Calculated properties

We ran RPBE//rev-vdW-DF2 on an adlayer of atomic Cl on Al/Cu-terminated θ-CuAl2(101) (1.41 nm² cell) (remark: not checked against measurements; the surface itself rearranges; at best metastable in rev-vdW-DF2; lies above a mixture of thinner and denser layers in rev-vdW-DF2; may be far too high, as forms that rebuild the surface were set aside) and found that its average formation energy per adsorbed species at 10.7 per square nanometre, relative to Cl2 in the gas phase is -1.51 eV. We ran RPBE//rev-vdW-DF2 on η2-CuAl(001) (Al/Cu-terminated, axes b < c < a) with an adlayer of N atoms (1.23 nm² cell) (remark: not checked against measurements; the surface itself rearranges; at best metastable in rev-vdW-DF2) and found that its average formation energy per adsorbed species at 11.4 per square nanometre, relative to N2 in the gas phase is -0.09 eV and its average formation energy per adsorbed species at 12.2 per square nanometre, relative to N2 in the gas phase is 0.02 eV. When an EtCp overlayer on the (100) face of rhodium (1.82 nm² cell) is calculated with rev-vdW-DF2 (remark: not checked against measurements), the average formation energy per adsorbate at a coverage of 0.6 nm⁻², relative to gas-phase CH4 and H2 is 4.14 eV, the average formation energy per adsorbate at a coverage of 1.1 nm⁻², relative to gas-phase CH4 and H2 is 4.18 eV, the average formation energy per adsorbate at a coverage of 1.7 nm⁻², relative to gas-phase CH4 and H2 is 4.22 eV, the average formation energy per adsorbate at a coverage of 2.2 nm⁻², relative to gas-phase CH4 and H2 is 4.24 eV and the average formation energy per adsorbate at a coverage of 2.8 nm⁻², relative to gas-phase CH4 and H2 is 4.33 eV. When Al-terminated NiAl(100) with an adlayer of CH2CHCH2 (1.0 nm² cell) is calculated with rev-vdW-DF2 (remark: not checked against measurements; a forced packing, past saturation), the average formation energy per adsorbate at a coverage of 7.0 nm⁻², relative to gas-phase CH4 and H2 is 2.66 eV. We ran RPBE//rev-vdW-DF2 on Al-terminated D023-ZrAl3(110) covered by a CH adlayer (1.47 nm² cell) (remark: not checked against measurements; lies above a mixture of thinner and denser layers in rev-vdW-DF2) and found that its average formation energy per adsorbate at a coverage of 2.0 nm⁻², relative to gas-phase CH4 and H2 is 1.70 eV. We ran r²SCAN+rVV10//rev-vdW-DF2 on an adlayer of atomic H on Al-terminated Ni2Al3(10-11) (1.21 nm² cell) (remark: not checked against measurements; lies above a mixture of thinner and denser layers in rev-vdW-DF2) and found that its average formation energy per adsorbed species at 6.6 per square nanometre, relative to H2 in the gas phase is -0.24 eV and its average formation energy per adsorbed species at 8.3 per square nanometre, relative to H2 in the gas phase is -0.25 eV.